Simulation summary

Task: estimate the r²SCAN result for the carbon interstitial (C_i) in the vicinity of the SiO2–4H-SiC(1-100) interface (1.0 Å into the amorphous SiO2 from interface 2, bonded to 1 C + 1 O at charge +2, bonded to 1 C + 1 O + 1 Si at charge -2) (remark: one site in one model; includes a wider rearrangement of the stack; the defect moves or rebonds away from this site; not converged with the cell's size; the same calculation in HSE06 missed its lab check).
Answer: U_eff = E(q+1) + E(q−1) − 2E(q) at q = +1 -0.31 eV, U_eff = E(q+1) + E(q−1) − 2E(q) at q = 0 3.78 eV and U_eff = E(q+1) + E(q−1) − 2E(q) at q = -1 -0.06 eV